Computed values

Compound & Symmetry & System & Theory & Remark & Result \\
\hline
wurtzite AlN & P63mc & interstitial H, charge -1 & DFT (r2SCAN) & such values missed their lab check, which had only other elements & initial-state Al 2p core-level binding-energy shift relative to the perfect crystal, averaged over 3 atoms 1.7 Å from the defect center -0.61 eV; initial-state Al 2p core-level binding-energy shift relative to the perfect crystal, averaged over 3 atoms 2.6 Å from the defect center -0.42 eV; initial-state Al 2p core-level binding-energy shift relative to the perfect crystal, averaged over 3 atoms 3.6 Å from the defect center -0.56 eV \\
α-Al2O3 & R-3c & F on O's site next to interstitial H, charge -2 & DFT (r2SCAN) & such values missed their lab check, which had only other elements & initial-state ΔBE(Al 2p) vs. defect-free crystal (single atom at r = 1.2 Å from defect center) -1.50 eV; initial-state ΔBE(Al 2p) vs. defect-free crystal (single atom at r = 1.9 Å from defect center) -0.74 eV; initial-state ΔBE(Al 2p) vs. defect-free crystal (single atom at r = 2.2 Å from defect center) -1.27 eV; initial-state ΔBE(Al 2p) vs. defect-free crystal (single atom at r = 2.5 Å from defect center) -1.38 eV; initial-state ΔBE(Al 2p) vs. defect-free crystal (single atom at r = 2.9 Å from defect center) -0.45 eV \\
aluminum arsenide (AlAs) & - & defect pair of a vacancy on the Al sublattice and a vacancy on the As sublattice (V$_{Al}$–V$_{As}$), net charge -2 e & DFT (r2SCAN) & such values missed their lab check, which had only other elements & initial-state Al 2p core-level binding-energy shift relative to the perfect crystal, averaged over 3 atoms 2.9 Å from the defect center 0.01 eV; initial-state Al 2p core-level binding-energy shift relative to the perfect crystal, averaged over 6 atoms 4.1 Å from the defect center -0.82 eV \\